Compound & Symmetry & Case & Method & Remark & Isotropic ¹⁸¹Ta hyperfine coupling a [MHz] \\
\hline
monoclinic ZrO$_2$ & #14 & pair made of a strontium atom occupying a zirconium lattice site and a tantalum atom occupying a zirconium lattice site, charge -2, spin 1/2, about C1 symmetry, nucleus: Ta with 7 O at 1.95 to 2.27 Å, part of the defect and with the most spin & PBEsol on HSE06 geometries & transition-metal guests' couplings missed their lab check; much of the isotropic part may be the PAW potential's error; the PAW potential made test molecules' isotropic parts too large; the orbital term is left out, and may be large; the isotropic part lacks core polarization & -220 \\